Calculated properties

NiCu₅ in Cm by r2SCAN => Ni 3d orbital occupancy per atom 9.0, occupied Ni 3d band center relative to the Fermi level -1.43 eV, Cu 3d orbital occupancy per atom 9.8, occupied Cu 3d band center relative to the Fermi level -3.00 eV
NaPbMoF₆ in P-31c by HSE06 => calculated VBM–CBM gap 3.84 eV